Calculated properties

| Formula | Symmetry | Method | Average distance between Ca and its 7 nearest neighbours [Å] |
|---|---|---|---|
| Ca2Li2HfSe5 | C2/m | HSE06 | 3.059 |